First-principles data

1. ordered Ge0.5Sn0.5O in P2_1/m, No. 11: DFT-PBE calculated smallest direct gap 1.947 eV